[r²SCAN] LaP2Pt2Sr (space group P-3m1), neutral vacant Pt site, periodic cell with 24 atoms: mean outward shift of the defect site's first shell of neighbours = 0.090 Å, largest shift of a host atom = 0.093 Å
[r²SCAN] Au3Cu7Ga4 (space group P-1), neutral Au-on-Ga antisite (next to 4 Au and 6 Cu), periodic cell with 28 atoms: mean outward shift of the defect site's first shell of neighbours = 0.099 Å, largest shift of a host atom = 0.850 Å
[r²SCAN] PbSSeSn (space group P21/m), neutral vacant Sn site, periodic cell with 32 atoms: mean outward shift of the defect site's first shell of neighbours = 0.084 Å, largest shift of a host atom = 0.241 Å
[r²SCAN+D3(BJ)] In8Te4Se3S (space group Pm), neutral Te vacancy (site 1 of 4), 32-atom cell: mean outward shift of the defect site's first shell of neighbours = -0.299 Å, largest shift of a host atom = 0.323 Å
[r²SCAN] Mo3N5TaW (space group P3m1), neutral vacant Ta site, periodic cell with 40 atoms: mean outward shift of the defect site's first shell of neighbours = 0.062 Å, largest shift of a host atom = 0.127 Å
[r²SCAN] Hf3ZrNb2N6 (space group P-6m2), neutral Hf vacancy (site 1 of 2), 48-atom cell: mean outward shift of the defect site's first shell of neighbours = 0.074 Å, largest shift of a host atom = 0.081 Å
[GGA-PBEsol] CoFe14Ge (space group Cmmm), neutral vacant Fe site (site 1 of 6), periodic cell with 32 atoms: mean outward shift of the defect site's first shell of neighbours = -0.076 Å, largest shift of a host atom = 0.089 Å
[r²SCAN] B4Co4TaY (space group P4/mmm), neutral vacant Ta site, periodic cell with 40 atoms: mean outward shift of the defect site's first shell of neighbours = -0.014 Å, largest shift of a host atom = 0.070 Å